## a shorted capacitor of wurtzite Zn0.67Mg0.33O (0001) between Ti-ended TiN(111) electrodes, 8 cation planes thick, ordered alloy with zigzag chains of the rarer cation, rock-salt TiN strained to fit the film, single domain, at the interface that the polarization points toward
r2SCAN+rVV10 results
remark: not checked against measurements; the electrode is strained by up to 6.1%; an interface reacted; the film reconstructed here
area-normalised count of contacts from film zinc to electrode titanium: 11.0 per nm²
d_min(Zn_film–Ti_electrode): 3.02 angstrom
avg. contact length, film Zn to electrode Ti: 3.03 angstrom